First-principles data

compound, system, functional, remark, shortest Co–S distance [Å], angle subtended at Co by two S atoms [°]
gaseous CoS2⁺, "quintet, rearranged, cation of: cobalt disulfide", ωB97X-D3(BJ), a ground state's spin is unsure, 2.225, 53